Crystal; Space group; System; Method; Remark; Calculated band gap [eV]; experimental value
MgZn2InGaO6; Pm, monoclinic; +1% biaxial strain in the (001) plane; PBE0@PBE; doubtful: the step to a band edge, which was taken from another method's bands, may not hold here; 3.38; -
CaCu4As2; R-3m, rhombohedral; +3.6% shear strain between [11-20] and [1-100]; OFR2; -; 0.00; -
B2 SrS; -; at 1.5 GPa; rSCAN; -; 2.16; SrS (Fm-3m) at ambient pressure: band gap 4.1 eV (298 K)
cubic BaTiO3; Pm-3m, cubic; -; HSE06; -; 3.26; band gap 3.41 eV (thermal gap from high-temperature equilibrium conductivity (above 600 C), conductivity minimum vs PO2)
CsRhS2; R3m, rhombohedral; -; DD-r2SCANH; -; 2.14; -
Al4PAsSb2; Cm, monoclinic; -3% uniaxial strain along [001]; GW (G₀W₀@r2SCAN); -; 1.55; -
CaO; P6_3mc, hexagonal; -; TM; -; 3.03; CaO (NaCl type, Fm-3m): band gap 7.0 eV (approximate value)
In3Al2P3As2; R3m; -; TPSS; -; 0.83; -
C8H10N2; P21/c; at 2 GPa; GW (G₀W₀@PBEsol); -; 8.97; -
SrNiO2; Cmcm, orthorhombic; -; HSE06; doubtful; 1.23; -
TiPtS2Se2; P-3m1, trigonal; -; B3LYP; -; 0.70; -
TlInCdGeTe4; I222, orthorhombic; -; B3LYP+SOC; -; 0.89; -
Ga2S2Te; I4_1md, tetragonal; +1% uniaxial strain along [100]; DSH; -; 3.49; -
WMo3S7Te; Pm, monoclinic; -; HSE06; -; 1.07; -
In2Si2O7; P2_1/m, monoclinic; -; HSE06; -; 4.16; -
La4Zn4Al3In; Pm; -2.25% uniaxial strain along [100]; PBEsol; -; 0.00; -